HSE06 run on N on O's site near the interface of amorphous Al2O3 on amorphous InGa3Zn2O8, 1.1 Å into the amorphous InGa3Zn2O8 from interface 1, at a site bonded to 2 Ga + 1 In (remark: one site in one model; a metastable level; the glass itself may hold the carrier; includes a wider rearrangement of the stack; not converged with the cell's size; this method missed its lab check) finished: E(+1/0) − E_V, with E_V of amorphous Al₂O₃ = 2.17 eV, E_c − E(+1/0), amorphous Al₂O₃ = 3.27 eV
TASK run on Si on Al's site near the interface of amorphous Al2O3 on amorphous SiO2, 1.0 Å into the amorphous Al2O3 from interface 2, at a site bonded to 4 O (remark: one site in one model; a metastable level in HSE06; the glass itself may hold the carrier; the same calculation in HSE06 missed its lab check) finished: E(+1/0) − E_V, with E_V of amorphous Al₂O₃ = 5.69 eV
HSE06 run on an O vacancy near the interface of amorphous Al2O3 on ZnO(11-20), 3.9 Å into the ZnO from interface 2, at a site bonded to 4 Zn (remark: one site in one model; a metastable level; this method missed its lab check) finished: E(+1/0) − E_V, with E_V of amorphous Al₂O₃ = 2.00 eV, E_c − E(+1/0), amorphous Al₂O₃ = 3.43 eV
HSE06 run on H_i near the amorphous-Al₂O₃/β-Ga₂O₃(-201) heterointerface, 0.2 Å into the β-Ga2O3 from interface 1, bonded to 1 O at charge +1, bonded to 3 Al at charge -1 (remark: one site in one model; one charge is only metastable; this method missed its lab check) finished: E(+1/-1) − E_V, with E_V of amorphous Al₂O₃ = 3.65 eV, E_c − E(+1/-1), amorphous Al₂O₃ = 1.78 eV
HSE06 run on interstitial H near the interface of Al2O3 on In0.5Ga0.5As(110), 8.0 Å into the In0.5Ga0.5As from interface 2, the lower (110) face of In0.5Ga0.5As against Al2O3, bonded to 1 As at charge +1, bonded to 1 Ga at charge -1 (remark: one site in one model; one charge is only metastable; this method missed its lab check) finished: E(+1/-1) − E_V, with E_V of amorphous Al₂O₃ = 4.07 eV, E_c − E(+1/-1), amorphous Al₂O₃ = 1.37 eV